DFT results

r2SCAN meta-GGA run on Au3Sb2 in P21/c, neutral Sb interstitial, 30-atom cell (remark: doubtful: the cell, or its vacuum, may be too small for this result) finished: average DOS within approximately ±0.4 eV of the Fermi level = 0.388 states/eV per atom
MS1 run on hexagonal titanium diboride, zinc-for-titanium substitution (Zn_Ti), 1 in 8 finished: average DOS within approximately ±0.4 eV of the Fermi level = 0.159 states/eV per atom
TM run on WPd7 in I4/mmm, Au substituting for Pd (next to 8 Pd and 4 W), 1 in 28 finished: average DOS within approximately ±0.4 eV of the Fermi level = 0.860 states/eV per atom
DFT (PBEsol) run on Ti3Zn2O in P4132, Ga substituting for Zn, 1 in 8 finished: average DOS within approximately ±0.4 eV of the Fermi level = 0.780 states/eV per atom